crystal	symmetry	functional	net magnetic moment μ [μ_B/atom]
CaTi2O4	Cmcm	r2SCAN	0.0